compound, space group, case, theory, DOS within ~0.4 eV of EF [states/eV per atom]
orthorhombic Ba2Au4Ga3Sb, C222, "substitutional K on the Ba site (K_Ba), 1/6 substitution", r2SCAN, 0.415